DFT-r2SCAN gives an O vacancy plus added NH near the interface between amorphous SiO2 and the amorphous InGaZnO4 beneath it (depth in a-InGaZnO4 = 2.2 Å, relative to interface 1) (remark: one site in one model; shallow levels aren't counted; the passivant doesn't stay bonded at the defect; a nearby site is lower; a lower state of another sort isn't counted; includes a wider rearrangement of the stack; a more oxidized form may be more stable) an equilibrium charge state for E_F = E_VBM of a-InGaZnO4 of 6 e and a stable charge q with the Fermi energy at the amorphous InGaZnO4 conduction-band edge of 0.00 e. DFT-PBEsol gives the Σ17(530)[001] STGB in diamond-cubic Ge (remark: not checked against measurements) a work of separation of 1.70 J/m^2. DFT-r2SCAN predicts that C on O's site next to Mg on Al's site in alpha-Al2O3 (space group R-3c) (charge 0, C1 symmetry, local vibrational mode: the only one) (remark: its lab check passed, but had no case like this) has a Δω_harm (¹²C→¹³C at defect C) of -25.5 cm⁻¹. one-shot HSE06 on r²SCAN+rVV10 orbitals and geometries gives a free-standing (101) slab of monoclinic (P21/c) HfO2 with 3 cation layers (clean surface) (remark: not checked against measurements; the film left that phase as it relaxed, and what it became depends on the search) a surface excess energy per unit area relative to the parent crystal, averaged over both sides of 1.153 J/m^2 and a relative energy ΔE referenced to monoclinic P21/c bulk of 979.5 meV per cation. r²SCAN with semicore states gives a Ga atom (bonded to 5 O at 1.83 to 2.19 Å) in amorphous gallium zinc oxide with an atomic Ga:Zn ratio of 2:1 (non-defective cell, melt-quench realization 4) (remark: such values missed their lab check; a learned potential made the glass) a ⁷¹Ga quadrupolar coupling constant C_Q of -26.9 MHz. HSE06 on r²SCAN geometries gives an O atom (neighbours In at 2.07 Å (which has 5 O), In at 2.12 Å (4 O), In at 2.16 Å (5 O); 2.63 Å from the defect) at interstitial H (charge -1; as H on metal; nearest metals Ga at 1.6 Å, In at 2.1 Å, In at 2.9 Å, Zn at 3.4 Å and Ga at 3.7 Å) in amorphous In-Ga-Zn oxide (In:Ga:Zn = 2:1:3) (remark: such values missed their lab check; a learned potential made the glass; usually not the lowest form at this charge; includes a lasting rearrangement of the glass) a ¹⁷O NMR quadrupolar coupling parameter C_Q of 5.88 MHz and an electric field gradient asymmetry parameter of 0.60. DFT-HSE06 gives one H sitting in an O vacancy of amorphous In-Hf oxide having In:Hf = 5:1 (per-site values, averaged) (remark: a learned potential made the glass; not checked against measurements; the RPA puts such levels lower in energy; leaves out sites that trap nothing, so probably too deep for the whole film; some of its traps are shallow in r2SCAN, and may ionise in a larger cell) a (1+/1−) CTL below the CBM of -0.64 eV and a (+1/-1) charge transition level below the conduction band minimum, after any downhill hop in each charge state of -0.74 eV. G0W0@ωB97X-D3(BJ)//ωB97X-D3(BJ) predicts that gaseous W(NO) (name: nitrosyltungsten) (remark: not checked against measurements; a ground state's spin is unsure; spin-contaminated) has an electron binding energy of occupied level 1, numbered downward from the highest with degenerate levels taken together of 8.0 eV, an electron binding energy of occupied level 2, numbered downward from the highest with degenerate levels taken together of 8.2 eV, an electron binding energy of occupied level 3, numbered downward from the highest with degenerate levels taken together of 8.4 eV, an electron binding energy of occupied level 4, numbered downward from the highest with degenerate levels taken together of 8.7 eV, an electron binding energy of occupied level 5, numbered downward from the highest with degenerate levels taken together of 13.9 eV and an electron binding energy of occupied level 6, numbered downward from the highest with degenerate levels taken together of 14.9 eV. r²SCAN+rVV10 predicts that the reaction In(en)* + 3 F* → In vacancy + InF3(en)(g) (en = ethylenediamine) at a top In atom (originally bonded to 3 O and 3 F) on fluorinated bixbyite In2O3(111), with 3.4 F per nm² (1.78 nm² cell) (remark: not checked against measurements) has a desorption energy of the volatile etch product of 6.00 eV. optB88-vdW//rev-vdW-DF2 gives CH2C(O)CHC(CH2)O* → CH2C(O)CHC(CH)O* + H* on Al/Ru-terminated RuAl(110) (remark: the same calculation in rev-vdW-DF2 missed its lab check) an energy barrier for the surface reaction from the adsorbed initial state of 0.35 eV. rev-vdW-DF2 gives the atomic F adsorbate on the Si-terminated PtSi (011) facet (axes b < a < c, the most weakly bound atom of an adsorbed layer of 10.1 F atoms/nm² (8 per cell), with the others left on the surface, most stable site) (remark: the layer reconstructs the surface, and other reconstructions may be lower; metastable, as a structure with a displaced host atom lies lower) a F vib. freq. (fixed host, min. of 3 modes) of 105 cm⁻¹, a middle of the three vibrational frequencies of F (host atoms fixed) of 160 cm⁻¹ and a highest of the three vibrational frequencies of F (host atoms fixed) of 653 cm⁻¹. DFT-PBEsol predicts that C diffusion along the Σ13 (431)[-111] symmetric tilt grain boundary in bcc Mo (remark: the same calculation in r2SCAN missed its lab check) has a segregation energy from the Mo lattice interior, most stable bulk site as reference (negative = stable segregation) of -1.77 eV.